{"compound": "monoclinic Ga₈Si", "space_group": "P2₁/c", "method": "r²SCAN", "heat of formation [eV atom⁻¹]": 0.04}
{"compound": "monoclinic BiP₂O₆F", "space_group": "P2₁/c", "method": "r²SCAN+rVV10", "heat of formation [eV atom⁻¹]": -2.25}
{"compound": "hexagonal Tc₃Li₆N₆HF₂", "space_group": "P6₃/mcm", "method": "HSE06", "heat of formation [eV atom⁻¹]": -0.88}
{"compound": "orthorhombic IrCo", "space_group": "Pnma", "method": "r²SCAN", "heat of formation [eV atom⁻¹]": 0.05}
{"compound": "rhombohedral InSb₃", "space_group": "R-3m", "method": "r²SCAN+rVV10", "heat of formation [eV atom⁻¹]": -0.03}
{"compound": "orthorhombic K₃OsNb₂O₁₂B₂", "space_group": "Ima2", "method": "r²SCAN", "heat of formation [eV atom⁻¹]": -2.41}
{"compound": "SrI2", "space_group": "Pnma", "method": "r²SCAN", "heat of formation [eV atom⁻¹]": -1.96, "observed": "SrI2 (Pbca): formation enthalpy -136.1 kcal/mol (298 K)"}
{"compound": "trigonal Zr₂SbON₃", "space_group": "P-3m1", "method": "r²SCAN", "heat of formation [eV atom⁻¹]": -1.32}